Calculated properties

crystal  symmetry  system  theory  remark  result
Tl3AsSe3  R3m  -  MACE-MPA-0 (machine-learned potential)  -  formation enthalpy -0.33 eV/atom
Al10 Nb1 W1  No. 149  under biaxial strain of +2% in the (0001) plane  rVV10  doubtful  average DOS within approximately ±0.4 eV of the Fermi level 0.307 states/eV per atom